{"compound": "zinc-blende AlP", "system": "Fe at the Al position (FeAl)", "method": "DFT-HSE06", "remark": "a further charge may be stable; this method missed its lab check", "most positive stable charge state [e]": 0.00, "lowest stable charge state [e]": -1}
{"compound": "molybdenite (MoS2)", "space_group": "P63/mmc, No. 194", "system": "B at the S position (BS)", "method": "DFT-HSE06", "most positive stable charge state [e]": 0.00, "lowest stable charge state [e]": -1}
{"compound": "rutile TiO2", "space_group": "P42/mnm", "system": "W on Ti's site", "method": "DD-RSH-CAM", "remark": "a further charge may be stable", "most positive stable charge state [e]": 2, "lowest stable charge state [e]": 0.00}
{"compound": "GeSi3", "space_group": "P-4m2", "system": "Nb on Si's site, an ordered alloy, on the 2g site with 2 Si + 2 Ge neighbours at a mean 2.38 Å", "method": "DFT-HSE06", "remark": "this method missed its lab check", "most positive stable charge state [e]": 1, "lowest stable charge state [e]": -1}
{"compound": "B4 ZnO", "system": "Zr at the Zn position (ZrZn)", "method": "DD-RSH-CAM", "remark": "a further charge may be stable", "most positive stable charge state [e]": 2, "lowest stable charge state [e]": 0.00}
{"compound": "sinoite (Si2ON2)", "system": "Ge at the Si position (GeSi)", "method": "r2SCAN with HSE06 band edges", "most positive stable charge state [e]": 0.00, "lowest stable charge state [e]": -2}
{"compound": "zinc-blende GaAs", "system": "Se at the As position (SeAs)", "method": "DFT-HSE06", "remark": "this method missed its lab check", "most positive stable charge state [e]": 1, "lowest stable charge state [e]": 0.00}
{"compound": "zinc indium gallium oxide ZnInGaO4", "space_group": "R3m, No. 160", "system": "Na in an interstitial position (Na_i)", "method": "r2SCAN with HSE06 band edges", "remark": "a lower state may be missing", "most positive stable charge state [e]": 1, "lowest stable charge state [e]": 0.00}
{"compound": "HfZrO4", "space_group": "P-1", "system": "interstitial B, an ordered alloy", "method": "DFT-HSE06", "remark": "a lower state may be missing; this method missed its lab check", "most positive stable charge state [e]": 3, "lowest stable charge state [e]": -1}
{"compound": "c-BN", "system": "O at the N position (ON)", "method": "DFT-HSE06", "remark": "a lower state may be missing; a further charge may be stable; this method missed its lab check", "most positive stable charge state [e]": 1, "lowest stable charge state [e]": -1}
{"compound": "Bi-for-Sn substitution in a freestanding 1T-phase SnSe2 monolayer", "method": "dielectric-dependent range-separated hybrid r2SCAN", "maximum stable charge state [e]": 1, "most negative stable charge state [e]": -1}
{"compound": "α-quartz SiO2", "system": "Hf at the Si position (HfSi)", "method": "r2SCAN with HSE06 band edges", "most positive stable charge state [e]": 1}